Simulation summary

crystal  symmetry  case  functional  result
ordered Sr0.5Ca0.5N2  #5  -  GGA-PBEsol  D(E) averaged from about 0.4 eV below to about 0.4 eV above EF 0.442 states/eV per atom
ordered AlSe0.5S0.5  #156  -  rVV10  lowest zone-centre optic mode frequency (negative when imaginary) 23.65 cm-1
CoNiB2  Amm2  -  r²SCAN  mean atomic volume 8 A^3/atom
In3NAs2  #44  -  HSE  calculated energy band gap 0.0 eV
PtPd2  P-3m1  -  r2SCAN+rVV10  mean atomic volume 15 A^3/atom
Hf2C  #136  -  GGA-PBEsol  ρ(300 K) 26 μΩ-cm
NaMoTl2F6  #225  ε_biax = +2% in the (111) plane  DD-r2SCANH  calculated energy band gap 4.5 eV
InSbS2Se  #11  -  SCAN+rVV10  E_f -0.4 eV atom⁻¹